First-principles data

| formula | symmetry | case | theory | remark | formation energy E$_f$ [eV] |
|---|---|---|---|---|---|
| Hf3Te | P1 | neutral Hf-on-Te antisite, 32-atom cell, Hf-rich | r²SCAN | - | 0.7 |
| Co$_9$MoTi$_2$ | R3m | neutral Co vacancy defect (Vac$_{Co}$) (site 2 of 3), 36-atom host supercell, chemical potentials taken from the elemental phases | GGA-PBEsol | - | 2.2 |
| AlInCu$_2$SSe$_3$ | P1 | neutral Xe at an interstitial site (Xe$_{i}$), 40-atom host supercell, chemical potentials taken from the elemental phases | r²SCAN | - | 4.8 |
| SnMnSe$_4$ | C2/m | neutral Sn vacancy defect (Vac$_{Sn}$), 36-atom host supercell, chemical potentials taken from the elemental phases | LDA | doubtful: it includes the strain energy of another functional's geometry | 3.4 |
| Ga$_8$N$_7$P | Cm | neutral Ga vacancy defect (Vac$_{Ga}$) (site 3 of 6), 32-atom host supercell, chemical potentials taken from the elemental phases | MACE-MPA-0 (machine-learned potential) | - | 2.8 |
| HfTa3N6 | P21/m | neutral Ta vacancy (site 1 of 3), 40-atom cell, from the pure elements | PET-OMat-S (machine-learned potential) | - | 5.6 |
| TiHfN | P3m1 | neutral Ti self-interstitial (Ti$_{i}$), 27-atom host supercell, chemical potentials taken from the elemental phases | r2SCAN+SOC | doubtful: it includes the strain energy of another functional's geometry | 3.8 |
| Bi$_2$PbS$_4$ | R$\bar{3}$m | neutral Bi vacancy defect (Vac$_{Bi}$), 28-atom host supercell, chemical potentials taken from the elemental phases | BEEF-vdW | doubtful: it includes the strain energy of another functional's geometry | 3.7 |
| Pb$_7$S$_3$Se$_3$Te | Cm | neutral Te-on-Pb antisite defect (Te$_{Pb}$) (site 3 of 7), 42-atom host supercell, chemical potentials taken from the elemental phases | r²SCAN | - | 2.4 |
| Sn$_4$CuAg$_3$La$_2$ | P$\bar{4}$m2 | neutral Sn vacancy defect (Vac$_{Sn}$) (site 3 of 3), 30-atom host supercell, chemical potentials taken from the elemental phases | GGA-PBEsol | - | 1.5 |
| In$_7$As$_6$Sb | P1 | neutral In vacancy defect (Vac$_{In}$) (site 1 of 7), 28-atom host supercell, chemical potentials taken from the elemental phases | r²SCAN | - | 3.5 |
| Ti$_2$SiAsTe$_2$ | - | neutral Te vacancy defect (Vac$_{Te}$) in a sheet, 24-atom host supercell, chemical potentials taken from the elemental phases | HSE06 | doubtful: it includes the strain energy of another functional's geometry | 2.7 |
| AgYSeTe | Cmm2 | neutral Y self-interstitial (Y$_{i}$), 32-atom host supercell, chemical potentials taken from the elemental phases | optB88-vdW | doubtful: it includes the strain energy of another functional's geometry | -0.2 |
| MgLi$_2$GeTe$_4$ | I$\bar{4}$ | neutral Li vacancy defect (Vac$_{Li}$) (site 2 of 2), 32-atom host supercell, chemical potentials taken from the elemental phases | MACE-MPA-0 (machine-learned potential) | - | 2.2 |
| SnPb$_4$S$_3$Se$_2$ | Imm2 | neutral Sn-on-S antisite defect (Sn$_{S}$) (site 3 of 3), 30-atom host supercell, chemical potentials taken from the elemental phases | LDA | doubtful: it includes the strain energy of another functional's geometry | 2.5 |
| Sn$_2$Ge$_3$SSe$_4$ | Cm | neutral Ge vacancy defect (Vac$_{Ge}$) (site 1 of 3), 30-atom host supercell, chemical potentials taken from the elemental phases | LDA | doubtful: it includes the strain energy of another functional's geometry | 0.6 |